Computed values

orthorhombic Ba2MnS3 (Pnma), at 300 K
functional: r2SCAN+rVV10
lattice thermal conductivity (a): 2.2 W/(m K)
lattice thermal conductivity (b): 3.3 W/(m K)
lattice thermal conductivity (c): 1.9 W/(m K)